Computed values

compound; space group; system; method; remark; result
In2Ge2O7; Fd-3m; Mn substitutional on Ge (MnGe), 1-in-8 replacement; HSE; -; energy of substitution 0.15 eV
Mg11SbZn6S18; P1; -; DFT-LDA; -; highest spin magnetic moment among all atomic sites 0.261 Bohr magnetons
Sc3Zr2N4; R-3m; (10-11) slab, 8.3 Å thick film; DFT-LDA; doubtful: it includes the strain energy of another functional's geometry; surface formation energy 2.99 J m-2
NaAgGa2S4; I-4; neutral Ag-on-Ga antisite (AgGa) (site 1 of 2), supercell size: 32 atoms; GGA-PBEsol; -; "cell spin magnetic moment 1.924 Bohr magnetons; highest spin magnetic moment among all atomic sites 0.247 Bohr magnetons"
Sr2MgIr3Sb4; P-4m2; neutral Sr vacancy, 30-atom cell, from the pure elements; rev-vdW-DF2; doubtful: it includes the strain energy of another functional's geometry; formation energy E_f 3.43 eV
WTiSi2C4; P3m1; -; r²SCAN; -; ΔE_f -0.06 eV atom⁻¹
Cs2ZnS2; Ibam; neutral Cs vacancy, 30-atom cell, from the pure elements; MACE-MPA-0+D3(BJ) (machine-learned potential); -; formation energy E_f 2.00 eV
Al5N2PAs2; Imm2; -; r²SCAN; -; ΔE_f -0.78 eV atom⁻¹
La2NiGa6; Fm-3m; (111) slab, 20.4 Å thick film; SevenNet-0 (machine-learned potential); -; surface formation energy 0.85 J m-2
MoGa3; P42/mnm; Zn substitutional on Ga (ZnGa) (3-fold site), 1-in-24 replacement; r²SCAN+D3(BJ)-ATM; -; energy of substitution 0.87 eV
NiAuIn2; P-3m1; -; GGA-PBEsol; -; "DOS within ~0.2 eV of E_F 0.419 states/eV per atom; average electron speed at the Fermi level 8.626 10⁵ m/s; VRH shear modulus G 28.09 GPa; Young's modulus (Voigt–Reuss–Hill average) 77.15 GPa; elastic stiffness constant C11 122.6 GPa; elastic stiffness constant C12 90.72 GPa"
Hg3STe2; Cmc21; -; PET-OMat-S+D3(BJ) (machine-learned potential); -; lowest optical-branch frequency at the BZ center (negative for an imaginary mode) 13.16 cm-1
Y6MnSn2; P-62m; (10-10) slab, 14.0 Å thick film; HSE; -; work function φ 3.06 eV
FeSO4; Pmn21; (100) surface, 8.9 Å film; GAM; not the ground state; IP 5.17 eV
Ni3In4; C2/m; (001) slab, 4.9 Å thick film; HSE; -; computed band gap 0.00 eV
YPdSn; P31m; Pt substituting for Pd (next to 6 Sn and 3 Y), 1 in 9; HISS; -; DOS within ~0.4 eV of E_F 0.295 states/eV per atom
Mg5GaSn; P4/mmm; Al substitutional on Ga (AlGa), 1-in-8 replacement; r²SCAN; -; energy of substitution 0.74 eV
AgCuSb; P4/nmm; -; PET-OMat-S (machine-learned potential); -; lowest optical-branch frequency at the BZ center (negative for an imaginary mode) 50.01 cm-1
MgMnGe; P4/nmm; (100) slab, 9.6 Å thick film; DFT-LDA; -; magnetic moment 0.65 μ_B/atom
RbK2Bi; P-6m2; Ba substituting for K (next to 3 Bi and 6 K), 1 in 12; MS1; doubtful: the moment doesn't fit the electron count, so bands are partly filled on this k-mesh; "cell spin magnetic moment 0.750 Bohr magnetons; highest spin magnetic moment among all atomic sites 0.034 Bohr magnetons"
Rh3Al4; R-3m; (0001) surface, 13.4 Å film; vdW-DF3-opt1; -; work function φ 4.55 eV
Sc2In2GaN5; C2/m; (100) slab, 13.8 Å thick film; PET-OMat-S+D3(BJ) (machine-learned potential); -; surface formation energy 2.79 J m-2
BaSrPtGe; R3m; Al substitutional on Ge (AlGe), 1-in-7 replacement; r²SCAN; -; energy of substitution 0.31 eV
Sn2O3; C2/m; neutral vacancy on the O sublattice (VO) (site 1 of 3), supercell of 30 atoms, under oxygen-rich conditions; rVV10; -; formation energy E_f 3.57 eV